Simulation summary

Q: What does v2-sregTM give for Sr₂SnSb₂ (No. 36) (lattice fixed to that of Sr₂ZnSb₂)?
A: The computed E_g is 0.00 eV.